Computed values

Formula, Functional, Remark, Result
"InAsP (P content 6.25%)–InP heterointerface, strained to InAs0.9375P0.0625 (110)", HSE06 + SOC, -, CBO (InP − InAs0.9375P0.0625) 0.240 eV; VBO (InAs0.9375P0.0625 − InP) 0.282 eV; computed energy gap of InAs0.9375P0.0625 0.357 eV; computed energy gap of InP 0.879 eV
HfS2/WSTe van der Waals heterostructure, r²SCAN+rVV10 with HSE06 band edges, "unreliable, as it has next to no gap", CBO (HfS2 − WSTe) -1.33 eV